DFT results

According to r2SCAN, CaMg5P4 (P-3m1, No. 164) (+2.4% biaxial (0001) strain at constant perpendicular cell length) (remark: without LO-TO splitting) has a highest-frequency Γ mode without LO–TO splitting of 349 cm⁻¹. At the HSE06 level, Y2PdAg (P4/mmm, No. 123) (ε_biax = +2% in the (110) plane) (remark: without LO-TO splitting) shows a highest-frequency Γ mode without LO–TO splitting of 157 cm⁻¹.